We ran optB88-vdW//rev-vdW-DF2 on the reaction Mo((CH3)3CN)2(N(CH3)2)2* → Mo((CH3)3CN)(N(CH3)2)2* + (CH3)3CN* on Mo(321) (remark: the same calculation in rev-vdW-DF2 missed its lab check; no saddle was found on the path) and found that its energy of the proposed path's top above the adsorbed reactant is 0.27 eV and its energy of the proposed path's top relative to the gas-phase reactant is -4.40 eV.

When the reaction CHCCH* → CHC* + CH* on Ru(10-11) is calculated with r²SCAN+rVV10//rev-vdW-DF2 (remark: the same calculation in rev-vdW-DF2 missed its lab check; no saddle, as the path falls straight to the products), the energy of the proposed path's top above the adsorbed reactant is 0.74 eV.